Simulation summary

1. Rb2Na2STe (P4mm): HLE17 (remark: doubtful) orientationally averaged effective hole mass (harmonic average) 1.500 m₀
2. monoclinic Na2HPS4 (Cm, No. 8): DFT-PBEsol orientationally averaged effective hole mass (harmonic average) 1.583 m₀, G_H 5.25 GPa, Young's modulus (Voigt–Reuss–Hill average) 13.91 GPa, highest Γ-point phonon frequency of the simulation cell 2282 cm^-1, ν (Hill average) 0.324, isotropic aggregate V_P 3.237 km s⁻¹